Calculated properties

| Compound | Space group | Method | Calculated energy gap including spin-orbit interaction [eV] |
|---|---|---|---|
| CaTi2Bi2O | No. 123 | DFT (r2SCAN) | 0.00 |
| Zr2Ir3Al9 | No. 63 | DFT (r2SCAN) | 0.00 |
| Ta4BS5 | No. 12 | DFT (r2SCAN) | 0.00 |
| Rh3IrSn4 | No. 6 | DFT (r2SCAN) | 0.00 |
| Y7Ru6Sn23 | No. 164 | DFT (r2SCAN) | 0.00 |
| Au3SbTe | R3m | hybrid DFT (HSE06) | 0.00 |
| MgZn7Se8 | No. 216 | hybrid DFT (HSE06) | 2.35 |
| Ta2VMn | No. 123 | DFT (r2SCAN) | 0.00 |